Simulation summary

CrCo2PdN in P4/mmm, +2.4% uniaxial strain along [001], other dimensions held by PBEsol (remark: doubtful: two programs disagree under PBEsol) → DOS within ~0.2 eV of E<sub>F</sub> 1.168 states/eV per atom, spin polarization ratio near the Fermi energy 5.43 %, largest local magnetic moment (spin contribution) 1.871 μ_B, strain-induced change in total energy 8.131 meV per atom, uniaxial stress σ (positive in tension) 9.846 GPa
NbWCN in P3m1, No. 156, at 9 GPa by LDA → DOS within ~0.2 eV of E<sub>F</sub> 0.449 states/eV per atom
Pt3CuGe6 in R-3m by PBEsol → DOS within ~0.2 eV of E<sub>F</sub> 0.335 states/eV per atom
LiZrPtIn in P4/nmm by LDA → DOS within ~0.2 eV of E<sub>F</sub> 0.188 states/eV per atom
Ni<sub>3</sub>Sb<sub>2</sub> in Ibam, No. 72, +2% biaxial strain in the (001) plane by PBEsol → DOS within ~0.2 eV of E<sub>F</sub> 0.461 states/eV per atom, strain-induced change in total energy 7.471 meV per atom, average in-plane normal stress (+ tensile, − compressive) 3.704 GPa
FeCoAl<sub>2</sub> in P4/mmm, No. 123 by PBEsol → DOS within ~0.2 eV of E<sub>F</sub> 0.725 states/eV per atom, average Fermi velocity 2.884 10⁵ m/s, spin polarization ratio near the Fermi energy -59.79 %, shear modulus (VRH average) 116.6 GPa, modulus of elasticity (Hill average) 290.8 GPa, second-order elastic constant C<sub>11</sub> 291.3 GPa
orthorhombic iridium monosilicide, +3% uniaxial strain along [010] by HSE06 → DOS within ~0.2 eV of E<sub>F</sub> 0.347 states/eV per atom
Hf<sub>4</sub>AlCN<sub>4</sub> in I4mm, No. 107, on the lattice of Hf4CrCN4 by r2SCAN → DOS within ~0.2 eV of E<sub>F</sub> 0.197 states/eV per atom